Computed values

According to PBE+D3(BJ), ZnMgGeSiO6 (space group R3) has a cell volume per atom of 10 Å^3/atom.